Calculations on otavite (CdCO3) (space group R-3c) (at 600 K) with r2SCAN meta-GGA yield a frequency ω at which the normalized cumulative κ$_L$ of 100 nm grains reaches 50% of 72 cm⁻¹ and a frequency ω at which the normalized cumulative κ$_L$ of 100 nm grains reaches 90% of 192 cm⁻¹.
Calculations on CaMgP$_2$O$_7$ (calcium magnesium pyrophosphate) (space group P$\bar{1}$, no. 2) (T = 600 K) with r2SCAN meta-GGA yield a frequency ω at which the normalized cumulative κ$_L$ of 100 nm grains reaches 50% of 104 cm⁻¹ and a frequency ω at which the normalized cumulative κ$_L$ of 100 nm grains reaches 90% of 585 cm⁻¹.
Calculations on AgWSbO$_6$ (space group P$\bar{3}$1c, no. 163) (T = 600 K) with r2SCAN meta-GGA yield a frequency ω at which the normalized cumulative κ$_L$ of 100 nm grains reaches 50% of 61 cm⁻¹ and a frequency ω at which the normalized cumulative κ$_L$ of 100 nm grains reaches 90% of 275 cm⁻¹.
With r2SCAN meta-GGA, we obtain for BaNd2CuO5 (space group P4/mbm) (at 300 K) a frequency ω at which the normalized cumulative κ$_L$ of 100 nm grains reaches 50% of 85 cm⁻¹ and a frequency ω at which the normalized cumulative κ$_L$ of 100 nm grains reaches 90% of 310 cm⁻¹.